Simulation summary

## WTiO4 (space group Pmma, No. 51), (100)-oriented surface, 3.9 Å film
SevenNet-l3i5 (machine-learned potential) results
surface energy σ: 0.55 J m-2

## CrTaO4 (space group I41md), (110) surface, 9.3 Å film
PBEsol results
largest local spin magnetic moment μ_spin: 2.270 μB